Calculated properties

With PBEsol at r2SCAN's lattice, we obtain for an As-on-Ga antisite adjacent to H at an interstitial site in ZB gallium monoarsenide (charge +1, C3v symmetry) a defect bond length d_H-As from a single-k-point calculation in the 64-site supercell of 1.568 angstrom.